DFT results

Co₂NbSi₃ in P4̄m2, tetragonal | HSE06 hybrid DFT | bulk modulus: 198 GPa
NbRhGe in F4̄3m, cubic, +0.5% uniaxial strain parallel to [110] | DFT (PBEsol) (remark: doubtful) | static dielectric constant: 31.2
TaNiCo₃Cu in R3m, rhombohedral | EAM (force field) | volume: 12.3 Å³/atom
Ba2GaSbO6 in Fm-3m | r2SCAN meta-GGA | bulk modulus: 161 GPa
NaAlVO₄ in I4̄, tetragonal | DFT (PBEsol) | lowest optical phonon at the zone centre (negative if imaginary): 122.6 cm⁻¹
body-centered tetragonal In | DFT (PBEsol) | lattice constant a: 3.190 Å | lattice constant c: 5.025 Å | density: 7.458 g/cm³ | mean distance to the nearest neighbour: 3.190 Å; vs experiment: a = 3.25, c = 4.95 Å (tetragonal, 298 K), density = 7.31 g/cm³ (face-centred tetragonal, 293 K)
ScTaN₂O in Pmc2₁, orthorhombic | r2SCAN meta-GGA | theoretical band gap: 1.76 eV
TaZnGaSi in I4̄m2, tetragonal | rMS-RPBEl | density of states within about 0.2 eV of the Fermi level: 0.380 states/eV per atom | mean Fermi velocity: 4.675 10⁵ m/s
InGaAlSb₃ in Cc, monoclinic | DFT-LDA (remark: doubtful: the gap is so narrow that the bands may be crossed or inverted) | theoretical band gap: 0.12 eV
TiVGe in P4/nmm | DFT-LDA (remark: doubtful: it includes the strain energy of another functional's geometry) | formation energy: -0.63 eV/atom
NbVO₅ in P2₁/m, monoclinic | LDA+U (remark: doubtful) | mean electron effective mass: 1.17 m_e
AlGa₃GeO₈ in Cm, monoclinic | SevenNet-l3i5 (machine-learned potential) | transverse speed of sound in a polycrystal: 3.890 km/s | elastic Debye temperature: 581.0 K